DFT results

Calculations on a sheet of GeS (on the lattice of GeSe) with HSE06 yield a computed electronic band gap of 2.12 eV.
With PBE, we obtain for ordered Sn$_{0.5}$Ge$_{0.5}$O$_{2}$ (Pmn2$_{1}$, No. 31) (+2% uniaxial strain along [100]) a computed electronic band gap of 0.92 eV.
With PBEsol, we obtain for In$_{2}$Al$_{3}$NAs$_{4}$ (R3m, No. 160) a computed electronic band gap of 0.00 eV.
Calculations on In$_{2}$NAs (Pmn2$_{1}$, No. 31) (+1.2% biaxial strain in the (001) plane) with TPSS yield a computed electronic band gap of 0.00 eV.